[BEEF-vdW] GeSi5 (P2/c): hole effective mass m_h* harmonically averaged over directions = 0.205 m₀
[r2SCAN+D3(BJ)] SnH4 (stannane) (I-43m) (remark: doubtful): hole effective mass m_h* harmonically averaged over directions = 0.926 m₀
[r2SCAN+rVV10] naphthalene (C10H8) (remark: doubtful): hole effective mass m_h* harmonically averaged over directions = 2.278 m₀
[HSE06] orthorhombic perovskite BTO, +5.4% shear strain between [001] and [010] (remark: doubtful): hole effective mass m_h* harmonically averaged over directions = 1.198 m₀
[r²SCAN] Ga2AlSb2As (C2221): hole effective mass m_h* harmonically averaged over directions = 0.134 m₀
[r2SCAN-L] KB3S5 (P1) (remark: doubtful): hole effective mass m_h* harmonically averaged over directions = 5.438 m₀
[rSCAN] Mg2YBiO6 (R3) (remark: doubtful): hole effective mass m_h* harmonically averaged over directions = 3.695 m₀
[SCAN] CsBrF2 (R-3m) (remark: doubtful: it relaxed to a cell whose proportions differ from the given one's by over 8%): hole effective mass m_h* harmonically averaged over directions = 3.454 m₀